First-principles data

* zinc blende ZnS (F-43m), v$_\text{S}$-v$_\text{S}$, q = +2: r2SCAN (remark: such values missed their lab check, which had only other elements) S 2p binding energy shift relative to defect-free bulk in the initial-state approximation (single atom 3.7 Å from the defect centre) 0.87 eV, S 2p binding energy shift relative to defect-free bulk in the initial-state approximation (single atom 3.8 Å from the defect centre) 1.08 eV, Zn 2p binding energy shift relative to defect-free bulk in the initial-state approximation (single atom 3.9 Å from the defect centre) 1.28 eV, Zn 2p binding energy shift relative to defect-free bulk in the initial-state approximation (single atom 4.0 Å from the defect centre) 1.39 eV, initial-state contribution to the Zn 2p XPS binding-energy shift from the pristine crystal, averaged over 2 atoms 4.2 Å from the defect centre 0.51 eV, Zn 2p binding energy shift relative to defect-free bulk in the initial-state approximation (single atom 4.3 Å from the defect centre) 0.62 eV
* H interstitial in amorphous In-Ga-Sn-O (In:Ga:Sn = 1:1:1), site average: HSE06 + transition-state theory with r²SCAN prefactors (remark: a learned potential made the glass; not checked against measurements) log10 of the proton hop rate (s⁻¹) to another O, lowest-barrier hop, charge state +1, 100 °C 3.1, log10 of the proton hop rate (s⁻¹) to another O, lowest-barrier hop, charge state +1, 250 °C 5.9, log10 of the proton hop rate (s⁻¹) to another O, lowest-barrier hop, charge state +1, 400 °C 7.5
* the reaction BF3* → BF2* + F* on Ir(100): harmonic transition-state theory on optB88-vdW//rev-vdW-DF2 (remark: the same calculation in rev-vdW-DF2 missed its lab check on barriers) log10 of the forward rate coefficient in s⁻¹ at 200 °C 4.4, log10 of the forward rate coefficient in s⁻¹ at 300 °C 5.6, log10 of the forward rate coefficient in s⁻¹ at 400 °C 6.5, log10 of the reverse rate constant in s⁻¹ at 300 °C, per site at unit coverages 10.6, log10 of the reactive uptake coefficient per gas-surface collision at T = 300 °C -6.8
* Hf$_{2}$Si$_{2}$O$_{5}$N$_{2}$ in non-crystalline form, reaction Si-O + HBr → Si-Br + H-O of one molecule with one Si-O bond, one site picked for a low-lying TS, d(Si–O) = 1.61 Å, ∠Si–O–Si = 176°, attacked Si bound to 3 O + 1 N, leaving O to 2 Si: PBE0-D3(BJ) on r²SCAN+rVV10 geometries (remark: a learned potential made the glass) calculated zone-centre energy gap of the cell prior to the molecule's arrival 4.96 eV, calculated reactant-state energy gap of the cell at the Gamma point (molecule alongside) 4.98 eV
* hydroxylated anatase TiO2(001), with 4.7 terminal OH per nm², surface O atom (bonded to 2 Ti, and to Si of the adsorbate; 1.1 Å below the adsorbate-free surface's top heavy atom) beside intact adsorbed trisilylamine, coverage 0.78 per nm²: r²SCAN on r²SCAN+rVV10 geometries (remark: the real surface's full reconstruction is left out) ground-state Bader charge of O -1.40 e, Bader atomic charge q(O) in the core-hole final state, hole charge counted -0.86 e
* (NH$_{2}$ + H)/AlN(10-10) (one Al-NH$_{2}$ bond per top Al, one N-H bond per top N), In atom (bonded to 3 C, and to N of the surface) of intact adsorbed InMe3, adsorbate coverage of 1.08 per nm²: HSE06 ΔSCF on r²SCAN+rVV10 geometries (remark: not checked against measurements) In 3d5/2 binding energy shift relative to In bonded to 3 C in gas-phase trimethylindium -2.64 eV
* monoclinic-phase HfO$_{2}$(010) between two Mo(110) electrodes, Hf atom (bonded to 6 O at 2.08 to 2.38 Å; 3.9 Å from the defect's centre; 2.8 Å into the monoclinic HfO2(010) from the electrode's outer plane) at H on O's site (1.8 Å into the monoclinic HfO2(010) from the electrode's outer plane) in a stack: PBEsol ΔSCF on r²SCAN geometries (remark: atoms' shifts narrowly missed their lab check; one small model of the interface; atoms move off their sites; without the defect, a final state screened by an electron from the metal, up to 1 eV under the poorly screened one; a final state screened by an electron from the metal, up to 1 eV under the poorly screened one; the frozen core made Hf's shifts 21% too large in test molecules) defect-induced shift in the Hf 4f binding energy of the same atom -0.36 eV, initial-state contribution to the Hf 4f core-level shift relative to the same atom without the defect -0.15 eV, final-state component of the Hf 4f CLS vs. the same atom in the defect-free cell -0.21 eV
* (SH + H)/Ge(100)-(2×1) with one pair on every dimer and all pairs oriented alike along the row, band of the umbrella of CH3 bonded to N (6 modes per cell) at the reacting site after the step S-H* + Hf(NMe2)4 → S-Hf(NMe2)3* + HNMe2, 1.3 nm² surface cell: PBEsol (remark: not checked against measurements; the product may have lower forms) IR band intensity per simulation cell (electric field along the surface normal) 5.6 km/mol
* amorphous In-Zn oxide (In:Zn = 1:3), O atom (bonded to 1 In and 3 Zn; 2.94 Å from the defect) at an O vacancy (charge +2; the missing O was bonded to 1 In and 2 Zn; nearest metals Zn at 2.2 Å, In at 2.2 Å, Zn at 2.2 Å, Zn at 2.5 Å and Zn at 2.8 Å): r2SCAN (remark: such values missed their lab check; a learned potential made the glass) nuclear quadrupole coupling constant C_Q of ¹⁷O -3.07 MHz, EFG asymmetry parameter η 0.77
* (101) surface of α-cristobalite SiO$_{2}$ with 4.9 Q³ silanols/nm², band of the rock of CH3 bonded to Si (the 3rd highest in wavenumber of 3 such; one mode per cell) at the reacting site before the step O-SiMe3* + ZnEt2 → O-ZnEt* + SiMe3Et (earlier: SiMe3(NMe2) binds at O-H and loses NMe2 as HNMe2), 1.6 nm² surface cell: PBEsol (remark: not checked against measurements; less sure, as it couples to atoms that were held) IR band intensity per simulation cell (electric field along the surface normal) 0.2 km/mol
* reaction Ru(chd)(CO)3* → Ru(cyclo[CH2CHCHCHCHCH])(CO)3* + H* on Ru/Si-terminated CsCl-type RuSi(110), chd: 1,3-cyclohexadiene: r²SCAN+rVV10//rev-vdW-DF2 (remark: the same calculation in rev-vdW-DF2 missed its lab check; the barrier may be too low, as DFT didn't follow the whole path; the barrier may be far too high, as the path may not begin at the reactant's lowest pose) reaction barrier measured from the adsorbed reactant 2.19 eV
* amorphous InGaO_x (In/Ga = 1/1), In atom (with a share of the trapped electrons; neighbours O at 2.05, 2.23, 2.31 and 2.41 Å; nearest metal In at 2.70 Å; 3.71 Å from the defect) at interstitial H (charge -1; as a hydroxyl; nearest metals Ga at 2.3 Å, Ga at 2.6 Å, In at 2.6 Å, In at 2.9 Å and Ga at 3.1 Å): r2SCAN (remark: a learned potential made the glass; metals trap two of the electrons, and in HSE06 such forms are almost never as stable as charge +1; includes a lasting rearrangement of the glass) s-electron gain inside the atomic sphere vs. the same atom with no defect 0.13